Calculated properties

At the r2SCAN level, LaScCCl2 [P21/m] shows a density of 3.92 g/cm³, an energy above competing phases of 169 meV/atom and a cohesive energy of 5.31 eV/atom.
At the r2SCAN level, Sr$_{23}$O$_{22}$(O$_{2}$)$_{2}$ [P4/mmm, no. 123] shows a density of 4.89 g/cm³, an energy above competing phases of 44 meV/atom, a cohesive energy of 5.12 eV/atom and a states at Fermi level of 0.10 per eV per atom.
At the r2SCAN+rVV10 level, HoErOsB$_{6}$ [Pbam, no. 55] shows a density of 10.38 g/cm³ and a states at Fermi level of 0.067 per eV per atom.
According to r2SCAN, TaGeAs [P4/nmm, no. 129] has a density of 10.74 g/cm³, an energy above competing phases of 33 meV/atom, a cohesive energy of 5.29 eV/atom and a states at Fermi level of 0.26 per eV per atom.
According to r2SCAN, K$_{2}$PdSb$_{2}$ [Cmcm, no. 63] has a density of 4.31 g/cm³, an energy above competing phases of -22 meV/atom and a cohesive energy of 2.77 eV/atom.
At the r2SCAN level, MgRuS2 [P-3m1] shows a density of 4.89 g/cm³, an energy above competing phases of 222 meV/atom and a cohesive energy of 4.36 eV/atom.
At the r2SCAN level, Sc$_{3}$Hf$_{2}$Sn$_{3}$ [P6$_{3}$/mcm, no. 193] shows a density of 7.70 g/cm³, an energy above competing phases of 15 meV/atom, a cohesive energy of 4.93 eV/atom and a states at Fermi level of 0.76 per eV per atom.
According to r2SCAN, Au$_{2}$Al$_{3}$Sn [R$\bar{3}$m, no. 166] has a density of 8.26 g/cm³, an energy above competing phases of 41 meV/atom, a cohesive energy of 3.83 eV/atom and a states at Fermi level of 0.34 per eV per atom.
At the r2SCAN+rVV10 level, LiInSn2Sb4 [I-42m] shows a density of 5.27 g/cm³, an energy above competing phases of 45 meV/atom and a cohesive energy of 2.91 eV/atom.
At the r2SCAN level, CaYZn$_{17}$ [R3m, no. 160] shows a density of 6.94 g/cm³, an energy above competing phases of 8 meV/atom, a cohesive energy of 1.89 eV/atom and a states at Fermi level of 0.23 per eV per atom.
At the r2SCAN level, KSc$_{2}$OTe$_{2}$ [P4/mmm, no. 123] shows a density of 4.31 g/cm³, an energy above competing phases of 42 meV/atom, a cohesive energy of 4.74 eV/atom and a states at Fermi level of 0.41 per eV per atom.
At the r2SCAN level, CoNiAlSi [F$\bar{4}$3m, no. 216] shows a density of 6.50 g/cm³, an energy above competing phases of 106 meV/atom, a cohesive energy of 4.88 eV/atom and a states at Fermi level of 0.47 per eV per atom.
According to r2SCAN, Al$_{2}$O$_{3}$ (aluminum oxide) [P2$_{1}$/c, no. 14] has a density of 3.66 g/cm³, an energy above competing phases of 36 meV/atom and a cohesive energy of 6.41 eV/atom. Experimentally, Al2O3 (phase not stated) has a cohesive energy of 3076 kJ/mol, or 6.3761 eV per atom (298 K, enthalpy of atomisation at 298.15 K). Experimentally, Al2O3 (α (corundum), R-3c) has a density of 3.96 g/cm³ (ceramic, 99.9% pure).
According to r2SCAN, Sc$_{2}$GeS [P4/nmm, no. 129] has a density of 4.15 g/cm³, an energy above competing phases of 73 meV/atom, a cohesive energy of 5.19 eV/atom and a states at Fermi level of 0.28 per eV per atom.
At the r2SCAN level, Al3 Bi1 Te6 [P-31c, #163] shows a density of 3.85 g/cm³, an energy above competing phases of 4 meV/atom and a cohesive energy of 3.15 eV/atom.
At the PBEsol level, KNa$_{3}$GeNb$_{2}$TeO$_{12}$ [C2/m, no. 12] shows a density of 4.23 g/cm³ and an energy above competing phases of 90 meV/atom.
According to r2SCAN+rVV10, CaTe (calcium telluride) [P6$_{3}$/mmc, no. 194] has a density of 3.54 g/cm³, an energy above competing phases of 173 meV/atom and a cohesive energy of 4.10 eV/atom. Experimentally, CaTe (B1, Fm-3m) has a density of 4.33 g/cm³. Experimentally, CaTe (Fm-3m) has a cohesive energy of 662 kJ/mol, or 3.43 eV per atom (heats of formation).
According to r2SCAN, ordered ZrSe$_{0.5}$S$_{0.5}$ [P4$_{2}$/mmc, no. 131] (spin-paired calculation) has a density of 6.31 g/cm³, a cohesive energy of 5.69 eV/atom and a states at Fermi level of 0.566 per eV per atom.
According to r2SCAN, AcInO$_{3}$ [Pnma, no. 62] has a density of 8.79 g/cm³, an energy above competing phases of -63 meV/atom and a cohesive energy of 5.68 eV/atom.
According to r2SCAN, Sc$_{7}$GaN$_{7}$ [P4/nmm, no. 129] has a density of 4.38 g/cm³, an energy above competing phases of 61 meV/atom, a cohesive energy of 6.28 eV/atom and a states at Fermi level of 0.08 per eV per atom.
At the r2SCAN level, delafossite CuScO2 [R-3m] shows a density of 4.59 g/cm³, an energy above competing phases of 12 meV/atom and a cohesive energy of 5.99 eV/atom.
At the r2SCAN+U+rVV10 level, Cu$_{3}$Ga$_{9}$O$_{16}$ [P$\bar{1}$, no. 2] shows a density of 6.03 g/cm³ and an energy above competing phases of 36 meV/atom.
According to r2SCAN, LaMgSn [Pnma, no. 62] has a density of 5.50 g/cm³, an energy above competing phases of 7 meV/atom, a cohesive energy of 3.67 eV/atom and a states at Fermi level of 0.44 per eV per atom.
According to r2SCAN, B$_{11}$C$_{3}$N$_{10}$ [P$\bar{6}$m2, no. 187] has a density of 2.16 g/cm³, an energy above competing phases of 44 meV/atom and a cohesive energy of 6.90 eV/atom.